Simulation summary

We ran r2SCAN+rVV10 on one Cl2 molecule in amorphous SiO2 of low density (at one cell's lowest site, centred 3.52 Å from the nearest atom of the undisturbed glass, closest contact Cl to O 2.91 Å) (remark: not checked against measurements; the glass is a bond-switching model) and found that its insertion energy (from the gas phase, negative when bound) is -0.52 eV and its ZPE correction to the solution energy is 0.02 eV.
When a substitutional Ni impurity at the Nb site in Nb2N (P-31m, No. 162) (element-rich limits at μi = μi(pure element) or where a vacancy formation energy reaches zero, other compounds neglected) is calculated with PBEsol on r2SCAN geometries (remark: not checked against measurements), the heat of solution of bulk nickel at the Nb-rich limit is 2.40 eV and the heat of solution of bulk nickel at the N-rich limit is 0.79 eV.
When an excess Ru atom in non-crystalline Si3N4 (charge q = +1, EF − E_VBM = Eg/2, mean of the per-cell minimum-energy sites) is calculated with PBEsol on r2SCAN geometries (remark: not checked against measurements; a learned potential made the glass; the guest binds to a flaw of the glass in some cells), the solution energy relative to bulk Ru is 2.74 eV and the insertion energy relative to an isolated Ru atom is -5.03 eV.
When interstitial H in TaC (Fm-3m, No. 225) (lowest-energy site, H coordinated by 1 C, relative to gas-phase H2) is calculated with DFT-r2SCAN (remark: not checked against measurements), the energy of solution ΔE_sol (ZPE not included) is 2.16 eV and the solution energy E_sol including zero-point energy is 2.31 eV.